First-principles data

With rev-vdW-DF2, we obtain for the decomposition of *Mo(C₆H₆)₂ to *Mo(C₆H₆) and *C₆H₆ on NH-modified Mo(110) (NH coverage 9.1 nm⁻²) (surface cell area 1.75 nm²) (remark: this method missed its lab check on clean surfaces' barriers; the layer has a lower arrangement that the search missed; the barrier may be too high, as the path starts above the reactants' lowest state; the saddle has no imaginary mode on a rigid slab; any barrier to entering the layer is left out; DFT didn't follow the whole path) an apparent activation energy relative to the gas-phase reactant of -0.15 eV.

With rev-vdW-DF2, we obtain for *HCHO → *HCO + *H on Rh(111) predosed with chlorine to 6.0 atoms nm⁻² (surface cell area 1.01 nm²) (remark: this method missed its lab check on clean surfaces' barriers; any barrier to entering the layer is left out) an apparent activation energy relative to the gas-phase reactant of -0.46 eV.

With optB88-vdW//rev-vdW-DF2, we obtain for SiH₃N(CH₃)₂* → SiH₂N(CH₃)₂* + H* on Co-precovered Co/Si-terminated CoSi(100) (20.5 Co/nm²) (surface cell area 1.17 nm²) (remark: the same calculation in rev-vdW-DF2 missed its lab check on clean surfaces' barriers; a reactant or product has no intact minimum) an apparent activation energy relative to the gas-phase reactant of -1.98 eV and a transition-state energy relative to that on the clean surface, both referenced to the gas phase of -0.11 eV.

With rev-vdW-DF2, we obtain for the reaction Al(N(CH3)2)3* → Al(N(CH3)2)2* + N(CH3)2* on Al-terminated θ-CuAl2(001) precovered with 2.2 acac per nm² (1.83 nm² cell, acac: acetylacetonate) (remark: this method missed its lab check on clean surfaces' barriers; the layer has a lower arrangement that the search missed; the surface itself rearranges; the layer rearranges into a higher form than its reference, and a lower one may exist) an apparent activation energy relative to the gas-phase reactant of 0.20 eV and a transition-state energy relative to that on the clean surface, both referenced to the gas phase of 2.01 eV.

With optB88-vdW//rev-vdW-DF2, we obtain for the reaction Ir(C2H4)2(Cp)* → Ir(cyclo[CCHCHCHCH])(C2H4)2* + H* on Ir(211) precovered with 1.6 (Cp) per nm² (1.82 nm² cell) (remark: the same calculation in rev-vdW-DF2 missed its lab check on clean surfaces' barriers) an apparent activation energy relative to the gas-phase reactant of -2.17 eV and a transition-state energy relative to that on the clean surface, both referenced to the gas phase of 1.33 eV.

With RPBE//rev-vdW-DF2, we obtain for the reaction SiHCl3* → SiCl3* + H* on Ni/Si-terminated NiSi(111) precovered with 6.9 Cl per nm² (1.16 nm² cell) (remark: the barrier may be too high, as the path starts above the reactants' lowest state; the layer rearranges into a higher form than its reference, and a lower one may exist) an apparent activation energy relative to the gas-phase reactant of 2.19 eV.

With r2SCAN+rVV10//rev-vdW-DF2, we obtain for SiH₃N(CH₃)₂* dissociation to N(CH₃)₂* and SiH₃* on the Si-terminated NbSi₂(101̄2) surface at a precoverage of 16.9 Nb nm⁻² (surface cell area 1.53 nm²) (remark: the same calculation in rev-vdW-DF2 missed its lab check on clean surfaces' barriers; the surface itself rearranges; counts from the reactant's rearranged layer; the layer is metastable; only an estimate, as no saddle converged) an apparent activation energy relative to the gas-phase reactant of -3.35 eV.

With r2SCAN+rVV10//rev-vdW-DF2, we obtain for the O₂* → 2O* step on Ru(101̄5) precovered with N,N'-dimethylacetamidinate (Me-amd) at 2.4 per nm² (1.69 nm² cell, Me-amd: N,N'-dimethylacetamidinate) (remark: the same calculation in rev-vdW-DF2 missed its lab check on clean surfaces' barriers; any barrier to entering the layer is left out) an apparent activation energy relative to the gas-phase reactant of -2.48 eV.

Calculations on the reaction Si3H8* → SiH3SiH2* + SiH3* on Si-terminated C54-TiSi2(111) precovered with 3.7 N(CH3)2 per nm² (1.36 nm² cell) with optB88-vdW//rev-vdW-DF2 (remark: the same calculation in rev-vdW-DF2 missed its lab check on clean surfaces' barriers; the layer rearranges into a higher form than its reference, and a lower one may exist; a lower path, on which other bonds change too, may exist; any barrier to entering the layer is left out) yield an apparent activation energy relative to the gas-phase reactant of 0.78 eV.

Calculations on the reaction Ru(Me-amd)2(CO)2* → Ru(Me-amd)(CO)2* + Me-amd* on Al-terminated RuAl(100) precovered with 14.9 Al per nm² (1.61 nm² cell, Me-amd: N,N'-dimethylacetamidinate) with RPBE//rev-vdW-DF2 (remark: the surface itself rearranges; the layer is metastable; DFT didn't follow the whole path) yield an apparent activation energy relative to the gas-phase reactant of 1.66 eV.

Calculations on the dissociation of adsorbed SiClF₃ into adsorbed SiF₃ and Cl on F-covered, Si-terminated tetragonal WSi₂(112) (9.6 F nm⁻²) (surface cell area 1.24 nm²) with RPBE//rev-vdW-DF2 (remark: the barrier may be too high, as the path starts above the reactants' lowest state; the surface itself rearranges; the layer rearranges into a higher form than its reference, and a lower one may exist; may include a further rebuilding of the surface) yield an apparent activation energy relative to the gas-phase reactant of 3.05 eV and a transition-state energy relative to that on the clean surface, both referenced to the gas phase of 2.24 eV.

With RPBE//rev-vdW-DF2, we obtain for Si₃H₈(ads) → SiH₃SiHSiH₃(ads) + H(ads) over Cl-precovered (7.2 per nm²) Ru/Si-terminated RuSi(110) of the CsCl type (surface cell area 0.97 nm²) (remark: the barrier may be too high, as the path starts above the reactants' lowest state; the surface itself rearranges; any barrier to entering the layer is left out) an apparent activation energy relative to the gas-phase reactant of 0.78 eV.